Computed values

crystal, space group, case, method, remark, result
cassiterite (tin dioxide), -, "Cu at the Sn position, Δμ at the growth limit of lowest defect ΔHf", r2SCAN with HSE06 band edges, -, defect formation enthalpy with the Fermi energy at midgap 2.85 eV
Cl2Re3Se4Tl, "P-1, #2", "S at the Cl position, most favourable growth environment for this defect, position 2i, (x, y, z) = (0.08, 0.92, 0.24)", r2SCAN+rVV10 with HSE06 band edges, -, formation energy E_f of the defect with charge -1 for a Fermi level at the top of the valence band 1.96 eV
K2Pd3S4, Fddd, "(001) surface, ending in K over 2 S, from the bulk band edges", r2SCAN, -, E_vac − E_VBM 4.0 eV
Ag6AuSn2, "C2/c, #15", -, r2SCAN, -, atomic volume 19 Å³/atom
BaGaNdO4, "P212121, #19", "Ga-site vacancy, Δμ at the growth limit of lowest defect ΔHf", r2SCAN with HSE06 band edges, further charges may be stable, defect formation enthalpy with the Fermi energy at midgap 0.45 eV
Suzuki phase CdCl8Na6, -, "S at the Cl position, Wyckoff 24e, x = 0.24, y = 0, z = 0", DD-RSH-CAM, further charges may be stable, acceptor ionization energy (-/0) 4.08 eV; (-/0) CTL below the CBM 4.02 eV
PtTeSe4, C2/m, "F on Se's site, site 4i at 0.13 0 0.35, in the growth that favours it most", r2SCAN+rVV10 with HSE06 band edges, -, defect formation enthalpy with the Fermi energy at midgap 0.94 eV
Ir3Y5 (001) surface, "P4/ncc, #130", "top layer Ir, then 2 Y, 4 Y and 4 Ir and, on the other side, top layer Ir, then 4 Y and 4 Ir", r2SCAN, -, γ_avg 1.42 J/m²; tensile surface stress averaged over both faces and all in-plane directions 1.1 N/m
α-cesium chloride (211) surface, "Pm-3m, #221", "top layer CsCl, then CsCl, from the bulk band edges", HSE06, -, CBM depth below vacuum 0.0 eV
Sr6Sc2Al4O15, C2, "(201) surface, ending in O (out of SrAlO) over SrAl (out of SrAlO) and O, from the bulk band edges", r2SCAN, -, CBM depth below vacuum 2.4 eV
cryolite-type sodium hexafluorogallate (10-1) surface, -, "top layer F, then F, F and Na, from the bulk band edges", HSE06, -, E_vac − E_VBM 10.4 eV
CaNb(PO4)2, C2/m, "(001) surface, ending in half a plane of Ca over O, from the bulk band edges", HSE06, -, CBM depth below vacuum 1.4 eV
α-alumina, -, Ge at the Al position, r2SCAN with HSE06 band edges, -, unpaired electron count at charge +1 0.00; unpaired electron count at charge -1 0.00; unpaired electron count at charge -2 1; unpaired electron count at charge -3 0.00
CdO6Rb2Se2, "R-3m, #166", Li at the Cd position, r2SCAN with HSE06 band edges, further charges may be stable, "spectral width of the emission at room temperature (e⁻ capture, initial q = 0) 0.69 eV"
Al2SbAs, I-42d, "Al vacancy, in the growth that favours it most", r2SCAN+rVV10 with HSE06 band edges, further charges may be stable, defect formation enthalpy with the Fermi energy at midgap 2.71 eV
C3Hf4O (010) surface, "Cmmm, #65", "top layer Hf2C2, then Hf2CO and, on the other side, top layer Hf2CO, then Hf2C2", r2SCAN, -, γ_avg 1.81 J/m²; tensile surface stress averaged over both faces and all in-plane directions 3.2 N/m